Computed values

Q: What does WC give for a (10-10) film of Pd (roughly 9 Å in thickness, outermost Pd sites occupied by Ni)?
A: The mean density of states in a window of roughly ±0.2 eV centred on EF is 1.770 states/eV per atom, the spin polarisation near the Fermi level is -64.27 % and the largest on-site spin moment is 0.848 μ_B.

Task: estimate the r²SCAN+D4 result for the (101) surface of bct C (I4/mmm) (10.8 Å film, hydrogen-capped).
Answer: electron affinity 0.54 eV

Q: What does LDA give for TiPtSi2 (Pmn21) (remark: doubtful: it includes the strain energy of another functional's geometry)?
A: The formation energy is -0.66 eV atom⁻¹.

Task: estimate the r²SCAN result for the (11-20) surface of wurtzite SiGe (P63mc) (11.9 Å film, hydrogen-capped).
Answer: electron affinity 3.24 eV

Q: What does rigid-ion Morse (force field) give for the (110) surface of LiCuO (I4/mmm) (12.0 Å film)?
A: The surface energy is 0.32 J m-2.

Q: What does PBEsol give for a (11-20) film of MgCdS₂ (roughly 8 Å in thickness, corresponding to a {110} face of the cubic parent)?
A: The computed direct gap Eg,dir is 2.391 eV.

Q: What does LDA give for SrCu4As2 (R-3m)?
A: The computed energy band gap is 0.00 eV.

Q: What does HSE06@PBE give for Sn incorporated on the Ta sublattice (Sn_{Ta}) in monoclinic Ta₂O₅ (C2/m) (12.5% Sn substitution) (remark: doubtful)?
A: The computed largest energy gap near the Fermi level is 2.968 eV.
When undoped Ta2O5 (orthorhombic) is measured, the band gap is 4.1 eV.

Task: estimate the r²SCAN+rVV10 result for a neutral Cr vacancy (site 3 of 3) in Cr2S3 (R-3) (30-atom cell) (remark: doubtful: the moment doesn't fit the electron count, so bands are partly filled on this k-mesh).
Answer: M_tot per cell 1.586 μ_B and largest on-site spin moment 2.445 μ_B

Q: What does PBE+D3 give for hexagonal MgPb₂ (P6̄m2)?
A: The mean density of states in a window of roughly ±0.2 eV centred on EF is 0.467 states/eV per atom.

Q: What does PBE give for the trigonal HfZr₂N₃ (101̄0) surface (P3̄m1) (film 11.1 angstroms in thickness) (remark: doubtful: it includes the strain energy of another functional's geometry)?
A: The surface energy is 2.56 J m-2.

Q: What does HSE06@PBE give for the trigonal Li₂HfF₆ (101̄0) surface (P3̄1m) (film 8.6 angstroms in thickness)?
A: The computed direct gap Eg,dir is 9.687 eV.

Q: What does PBEsol give for the monoclinic BaNi₂As₂ (001) surface (C2/m) (film 11.7 angstroms in thickness)?
A: The mean density of states in a window of roughly ±0.2 eV centred on EF is 0.656 states/eV per atom.

Q: What does revTPSS give for the hexagonal KMgAs (112̄0) surface (P6₃mc) (film 4.5 angstroms in thickness)?
A: The VBM depth below vacuum is 2.97 eV.

Task: estimate the PBE result for the hexagonal KNbS₂ (112̄0) surface (P6₃/mmc) (film 6.8 angstroms in thickness) (remark: doubtful: the gap is so narrow that the bands may be crossed or inverted).
Answer: computed direct gap Eg,dir 0.151 eV

Q: What does r²SCANh give for a neutral In vacancy defect (Vac_{In}) (site 2 of 3) in trigonal In₃GaN₄ (P3m1) (supercell of 32 atoms)?
A: The computed largest energy gap near the Fermi level is 0.875 eV, the computed ε(lowest unoccupied) − ε(highest occupied) is 0.875 eV, the M_tot per cell is 3 μ_B and the largest on-site spin moment is 0.579 μ_B.